Simulation summary

chalcopyrite magnesium silicon arsenide, -1.5% biaxial strain in the (100) plane / DFT-LDA / cell volume per atom: 22.8 Å³/atom
γ-Nb₄N₃ (space group #139), -1.5% uniaxial strain along [110] / r2SCAN meta-GGA / cell volume per atom: 11.8 Å³/atom
Ca2LaIr (space group Cmcm) / r2SCAN meta-GGA / cell volume per atom: 31.7 Å³/atom
Mo₃Ru₃Ga₂ (space group #160), +1% biaxial strain in the (0001) plane / DFT (PBEsol) / cell volume per atom: 14.4 Å³/atom